Computed values

- In2Ga4Al [Cmmm]: DFT-r2SCAN Fermi-level DOS projected onto In 5s orbitals (per eV per In atom) 0.11, Fermi-level DOS projected onto In 5p orbitals (per eV per In atom) 0.31, Fermi-level DOS projected onto Ga 4s orbitals (per eV per Ga atom) 0.12, Fermi-level DOS projected onto Ga 4p orbitals (per eV per Ga atom) 0.26, Fermi-level DOS projected onto Al 3p orbitals (per eV per Al atom) 0.23
- Mg4ZrN4 [P-1]: DFT-r2SCAN Pugh ratio (K/G) 2.00, longitudinal speed of sound 7.32 km/s, S-wave velocity VS 4.01 km/s, mean sound velocity vm 4.47 km/s, θD 569 K, minimum lattice thermal conductivity κ_min 1.6 W/m·K